First-principles data

ZrTiB4 in P6/mmm | r²SCAN, at 300 K with vibrations | volume at 300 K with vibrations by r2SCAN 9.49 Å³ per atom
pure-silica chabazite (SiO2) in R-3m | a fit to the RPA's screening (on r²SCAN's bands) | inverse range of the screening 1.22 Å⁻¹
Li3TlHg2Te4 in P-3m1 | r2SCAN | volume 28.6 Å³/atom
Ba2Mn4AsP3 in P4mm | r2SCAN | magnetic moment 0.00 μB/atom
Rb3VF5 in P63/mcm | r²SCAN+U | volume 17.9 Å³/atom
Li4CuZnO4 in Imm2 | r2SCAN | density 3.89 g/cm³ | energy above competing phases 67 meV/atom | cohesive energy 3.95 eV/atom
Mn4Mo3O13 in P-43m | r²SCAN+U | calculated least direct gap 3.06 eV
Cs3OH(OH)2·2H2O in Amm2 | r2SCAN | volume 13.3 Å³/atom
LuNiO3 in P21/c | HSE06 | calculated least direct gap 2.08 eV | density 9.10 g/cm³
HfNbGe in I4/mmm | r2SCAN | density 10.44 g/cm³ | cohesive energy 6.25 eV/atom | states at Fermi level 0.45 per eV per atom
BaTeS3 in Pnma | PBE | magnetic moment 0.00 μB/atom
Eu2Be3SiP2 in P3m1 | r2SCAN | density 4.92 g/cm³ | energy above competing phases 47 meV/atom | cohesive energy 4.09 eV/atom | states at Fermi level 0.46 per eV per atom
ThAuSi in P-6m2 | r2SCAN | formation energy -0.84 eV/atom
Li3Ni2RuO6 in C2/m | r²SCAN+U | density 5.25 g/cm³
CaFe2O4-type LiFeTiO4 | r²SCAN+U | density 4.09 g/cm³ | energy above competing phases 67 meV/atom
LiBH4 in P42/nmc | PBE | formation energy -0.30 eV/atom [measured: LiBH4 (Pnma): formation enthalpy = -0.3296 eV/atom (298 K)]
β-TiFeH in Pmma | r2SCAN | volume 9.8 Å³/atom
Ca2AuBi in Fm-3m | r2SCAN | volume 27.2 Å³/atom
Ni2ZnAl in P4/mmm | r2SCAN | magnetic moment 0.00 μB/atom
EuGe2 in P-3m1 | PBE | magnetic moment 2.31 μB/atom
TbHO in Pnma | PBE | bulk modulus 109 GPa
Li3ScBi2 in Pn-3m | r²SCAN+rVV10 | magnetic moment 0.00 μB/atom
SrLaTiO4 in I4mm | r2SCAN | largest atomic moment 0.53 μB | magnetisation 0.00 T | size of the spin polarisation at Fermi level 0.0 % | lead of parallel spins over the best other order -6 meV per magnetic atom
Ba2AuN in Fd-3m | r²SCAN+rVV10 | density 7.25 g/cm³ | energy above competing phases 102 meV/atom | cohesive energy 3.89 eV/atom